First-principles data

Within r2SCAN ΔSCF, the germanium-hafnium pair (Ge_{Al}–Hf_{Al}) in alpha-aluminum oxide (charge 0, atom: Ge with 3 O at 1.87 Å, part of the defect) (remark: such values missed their lab check) is found to have a core-level Ge 2p binding-energy shift (relative to Ge on Al's site at charge +1) of -2.28 eV, an initial-state part of the Ge 2p shift (relative to Ge on Al's site at charge +1) of -1.95 eV and a final-state (screening) part of the Ge 2p shift (relative to Ge on Al's site at charge +1) of -0.33 eV. An O atom (neighbours In at 2.10 Å (which has 6 O), In at 2.24 Å (6 O), In at 2.31 Å (6 O), In at 2.31 Å (6 O)) in amorphous In2O3 (a-In2O3) (defect-free, melt-quenched sample 5, broadened by 1 eV, energy scale aligned to the experimental peak of ZnO) was studied in r2SCAN with a full core hole (remark: not checked against measurements; a learned potential made the glass), where its peak cross-section of the O K-edge absorption (1st of 2 peaks) equals 1.15 Mb and its peak cross-section of the O K-edge absorption (2nd of 2 peaks) equals 0.74 Mb.